## bare W(110), surface W atom (bonded to 10 W, and to Cl of the adsorbate; level with the adsorbate-free surface's top heavy atom; one of 5 alike) beside the adsorbed product of the step MoO2Cl* → MoO2* + Cl* (earlier: MoO2Cl2 dissociates at its bond to Cl), coverage 0.88 per nm²
r2SCAN+rVV10 results
remark: the product may have lower forms
shortest bond length W-W: 2.66 Å
longest bond length W-W: 3.16 Å
bond length W-Cl (to the adsorbate): 2.57 Å